Calculated properties

monolayer MoTe₂ with an adsorbed Ru_2 cluster, lowest-energy flat-lying configuration; r2SCAN+rVV10 (remark: the flat form isn't level); d_min(Ru-Ru) in the cluster: 2.35 Å; minimum distance to surface Te atoms: 2.48 Å; Q_Bader of the cluster: 0.00 e; m_s of the cluster (Hirshfeld, net): 3.4 μB; E_adh (vs. isolated cluster at its as-adsorbed geometry, positive if bound): 3.14 eV